{"formula": "Ga- and F-doped o-Hf0.5Zr0.5O2 (Pca2₁), Ga on 6.25% of cation sites and F on 3.12% of anion sites", "case": "fully relaxed, one Hf15Zr15Ga2O62F2 SQS, lowest unconstrained polarization switching pathway found for 32 f.u.", "xc": "GGA-PBEsol", "remark": "not checked against measurements", "energy barrier for polarization reversal [meV per formula unit]": 42.9}
{"formula": "ZrO2:Al (Pca2₁, 6.25% cation-site substitution, 1.56% of O sites vacant for charge balance)", "case": "ε = +1% (biaxial), (111) film, Zr30Al2O63 SQS supercell, uniform P reversal, oxygen moving across the cation planes via a Pbcm structure", "xc": "LDA", "remark": "not checked against measurements", "energy barrier for polarization reversal [meV per formula unit]": 138.4, "end-point energy difference of the switching path (final minus initial) at fixed dopant arrangement [meV per formula unit]": 18.2, "half the switched polarization along c [μC cm⁻²]": 73.4}
{"formula": "La,Mo-codoped polar orthorhombic HfO2 (Pca2₁) with 12.5% La and 6.25% Mo on the cation sites", "case": "fully relaxed, one Hf26La4Mo2O64 SQS, lowest unconstrained polarization switching pathway found for 32 f.u.", "xc": "r2SCAN+rVV10", "remark": "not checked against measurements; the path passes a structure below both polar states", "energy barrier for polarization reversal [meV per formula unit]": 17.9}
{"formula": "wurtzite Al0.75Sc0.25N doped with 4.17% Y on the cation sites", "case": "fully relaxed, one Al34Sc12Y2N48 SQS, lowest unconstrained polarization switching pathway found for 48 f.u.", "xc": "LDA", "remark": "not checked against measurements", "energy barrier for polarization reversal [meV per formula unit]": 69.7}
{"formula": "HfO2 (Pca2₁) doped with Si at 6.25% of the cation sublattice", "case": "(001) film, -1% biaxial strain, one Hf30Si2O64 SQS, lowest-barrier unconstrained switching path found, 32 f.u.", "xc": "r²SCAN", "remark": "not checked against measurements; the path passes a structure below both polar states", "energy barrier for polarization reversal [meV per formula unit]": 12.0}
{"formula": "Hf0.5Zr0.5O2:Sc (Pca2₁, 6.25% cation-site substitution, 1.56% of O sites vacant for charge balance)", "case": "ε = -2% (biaxial), (111) film, Hf15Zr15Sc2O63 SQS supercell, uniform P reversal, spacer and polar layers trading places", "xc": "r2SCAN+rVV10", "remark": "not checked against measurements", "energy barrier for polarization reversal [meV per formula unit]": 50.8, "end-point energy difference of the switching path (final minus initial) at fixed dopant arrangement [meV per formula unit]": 17.6, "half the switched polarization along c [μC cm⁻²]": 54.6, "out-of-plane spontaneous polarization [μC cm⁻²]": 32.5}
{"formula": "wurtzite Al0.67Sc0.33N co-doped with Mg (2.08% of cation sites) and Ti (2.08% of cation sites)", "case": "fully relaxed, one Al30Sc16TiMgN48 SQS, lowest unconstrained polarization switching pathway found for 48 f.u.", "xc": "GGA-PBEsol", "remark": "not checked against measurements", "energy barrier for polarization reversal [meV per formula unit]": 33.3}
{"formula": "wurtzite AlN doped with 12.5% B on the cation sites", "case": "fully relaxed, one Al42B6N48 SQS, lowest unconstrained polarization switching pathway found for 48 f.u.", "xc": "r²SCAN", "remark": "not checked against measurements", "energy barrier for polarization reversal [meV per formula unit]": 78.1}